Simulation summary

Q: What does SevenNet-0 (machine-learned potential) give for Ba2SrZr2HfO9 in P-3m1?
A: The E_f is -3.31 eV/atom.

Q: What does OFR2 give for FeRuN4 in P2_12_12 (remark: doubtful: it includes the strain energy of another functional's geometry)?
A: The E_f is 0.03 eV/atom.

Q: What does HLE17 give for In7NP6 in I-4m2?
A: The hole effective mass (harmonic mean over directions) is 0.152 m₀.

Task: estimate the r²SCAN result for Ba2CoZnO2S2 in P3m1 ((0001) plane strained biaxially by +1.2%).
Answer: hole effective mass (harmonic mean over directions) 2.998 m₀, largest atomic spin magnetic moment 2.510 μB, elastic strain energy 1.899 meV per atom and average in-plane stress (σ_xx + σ_yy)/2 (tensile > 0) 1.248 GPa

Q: What does LDA give for MnAu9Pt2 in P4/mmm?
A: The density of electronic states g(E) within roughly 0.4 eV on either side of the Fermi level is 0.447 states/eV per atom, the DOS spin polarization near E_F is -18.01 % and the largest atomic spin magnetic moment is 3.826 μB.

Q: What does GGA-PBEsol give for Ca2HfFeO6 in Fm-3m?
A: The elastic constant C44 is 48.95 GPa, the largest atomic spin magnetic moment is 1.651 μB, the polycrystalline Poisson's ratio ν (Hill average) is 0.322, the longitudinal sound speed in the polycrystalline material is 7.085 km/s, the v_t (polycrystal) is 3.633 km/s and the Θ_D (elastic) is 537.3 K.

Q: What does r²SCAN give for Ag2Cu2AlInGa2Se4Te4 in C2 ((100) plane strained biaxially by -1%)?
A: The a-axis lattice constant is 8.630 Å, the lattice parameter b is 11.71 Å, the unit cell dimension c is 8.386 Å, the mass per unit volume is 5.683 g/cm^3, the mean distance to the closest neighbouring atom is 2.510 Å and the shortest Ag–neighbor distance in the first coordination shell is 2.630 Å.

Q: What does GGA-PBEsol give for MoP in I41md?
A: The density of electronic states g(E) within roughly 0.2 eV on either side of the Fermi level is 0.595 states/eV per atom and the average v_F is 4.075 10⁵ m/s.

Task: estimate the r2SCAN+D3(BJ)-ATM result for Zr2Pt2GaBi in I-42d (biaxially strained by +2% in the (110) plane, cell otherwise fixed).
Answer: calculated E_g (direct) 0.945 eV

Q: What does GGA-PBEsol give for Ti3Rh6Fe2Ni in C2/m?
A: The mass per unit volume is 9.810 g/cm^3, the mean distance to the closest neighbouring atom is 2.593 Å, the a-axis lattice constant is 8.969 Å, the lattice parameter b is 5.426 Å, the unit cell dimension c is 6.495 Å and the β angle of the conventional unit cell is 94.05 degrees.

Task: estimate the evGW@r2SCAN result for GaAlBP3 in Cm (in the GaAlBAs3 lattice).
Answer: calculated E_g (direct) 2.370 eV

Q: What does HSE give for UPt2Sn in P63/mmc (+2.4% biaxial strain in the (0001) plane) (remark: doubtful)?
A: The volume is 22.4 Å³/atom.

Task: estimate the LDA result for C3H9ISn in P2_1/m (at a pressure of 3 GPa).
Answer: volume 9.9 Å³/atom

Q: What does r²SCAN give for Mg2ZrTiPd4Bi4 in I-4?
A: The volume is 22.2 Å³/atom.

Q: What does GGA-PBEsol give for Gd2Rh3Al in R-3m?
A: The v_t (polycrystal) is 2.224 km/s and the Θ_D (elastic) is 286.3 K.

Q: What does r²SCAN give for MgCdZnHgSe4 in Pmm2?
A: The volume is 26.7 Å³/atom.